r2SCAN+rVV10 run on GeSb6S10 (R-3m, #166), +3% biaxial strain in (0001), no Poisson relaxation finished: E_strain = 16.67 meV per atom, avg. in-plane stress (+ = tension) = 3.606 GPa
PBEsol run on cesium indium antimonide Cs2InSb (P2_1/m, #11), -0.5% strain applied along the [010] axis finished: E_strain = 0.097 meV per atom, uniaxial tensile stress (negative in compression) = -0.132 GPa
PET-OMat-S (machine-learned potential) run on Rh2O3(II)-type Fe2O3 (Pbcn), +1% uniaxial strain along [100], other dimensions held finished: E_strain = 0.924 meV per atom, uniaxial tensile stress (negative in compression) = 2.823 GPa
PET-OMAD-S (machine-learned potential) run on La3Cu3Bi4 intermetallic (I-43d, #220), ε = +2% along [110], all other strain components zero finished: E_strain = 3.054 meV per atom, uniaxial tensile stress (negative in compression) = 1.940 GPa